Simulation summary

Crystal, Symmetry, Method, Result
Si15C12N4, I-43m, r²SCAN, net magnetic moment 0.00 μB/atom
Zn4Ta2O9, P-3c1, NEVPT2, energy of Ni²⁺'s ³T2 band 0.97 eV; energy of Ni²⁺'s ³T1(F) band 1.65 eV; energy of Ni²⁺'s ³T1(P) band 3.27 eV